First-principles data

formula; symmetry; system; functional; remark; magnetic moment per atom [Bohr magnetons per atom]
Mn₂CaO₅; Pmmn; [001] axis strained by +3%, remaining dimensions unchanged; r2SCAN; -; 0.0
AlMo2Mn; F-43m; -; AM05; not the ground state; 0.5
BiMn₂Na₃O₆; C2; (001)-plane biaxial strain: +2.25%, cell clamped out of plane; EV93; -; 0.0
NiPtFe₄; P6/mmm; +1% (0001) biaxial strain; PBEsol; -; 1.4
TiAl₂MnO₆; R3; -1% (0001) biaxial strain; r2SCAN+rVV10; not the ground state; 0.5
GaV₃Y₄O₁₂; P-1; -; r2SCAN; -; 0.3
CdCo₃Ca₂; R-3m; parallel magnetic moments; r2SCAN; -; 0.6
TlFe₆Ge; P4/mmm; -; r2SCAN+rVV10; -; 2.0
Fe3Ni; P2/m; -; BEEF-vdW; -; 2.1
Y3Co7Ir2; R-3m; -; HSE06; -; 1.0
SnCu₂SiCl₁₂; P-1; -; r2SCAN; -; 0.1
RuTi₃; Fm-3m; P = 10 GPa; vdW-DF-cx; -; 0.0